Al2TeSe4 in I4/m, No. 87, Cl_{Se}, 1 of 16 replaced
functional: r2SCAN
ΔE_sub: -0.03 eV

MnP-type PtSi, Al_{Pt}, 1 of 16 replaced
functional: r2SCAN+rVV10
remark: doubtful
ΔE_sub: 2.10 eV

γ-MoC in P-6m2, No. 187, P_{C}, 1 of 18 replaced
functional: r2SCAN
ΔE_sub: 0.51 eV

YbH2O2Cl in P2_1/m, No. 11, Se_{Cl}, 1 of 4 replaced
functional: r2SCAN
remark: doubtful
ΔE_sub: 1.97 eV

G-phase Ti6Ni7Al16, Co_{Ni} (site 1 of 2), 1 of 7 replaced
functional: r2SCAN
ΔE_sub: 0.20 eV

ordered In0.5Ga0.5Se0.125Te0.875 in Pm, No. 6, Al_{Ga} (site 2 of 4), 1 of 8 replaced
functional: rVV10
ΔE_sub: -0.12 eV

NbO in Pm-3m, H substituting for O, 1 in 12
functional: LDA
remark: doubtful: it includes the strain energy of another functional's geometry
ΔE_sub: 5.15 eV

In3BN4 in P-43m, No. 215, Si_{B}, 1 of 8 replaced
functional: vdW-DF3-opt2
remark: doubtful: it includes the strain energy of another functional's geometry
ΔE_sub: -1.95 eV